{"formula": "alpha-Al2O3", "sg": "R-3c", "case": "Ca on Al's site next to interstitial H, charge +1, spin 1/2, about C1 symmetry", "xc": "DD-PBE0 on HSE06 geometries", "total net spin on aluminum atoms [electrons]": -0.02, "total net spin on calcium atoms [electrons]": 0.01, "total net spin on hydrogen atoms [electrons]": 0.00, "total net spin on oxygen atoms [electrons]": 1.00}
{"formula": "wurtzite AlN", "sg": "P63mc", "case": "Y on Al's site next to a vacancy of Al, charge -1, spin 1, about Cs symmetry", "xc": "DD-PBE0 on HSE06 geometries", "total net spin on aluminum atoms [electrons]": 0.01, "total net spin on nitrogen atoms [electrons]": 1.98, "total net spin on yttrium atoms [electrons]": 0.01}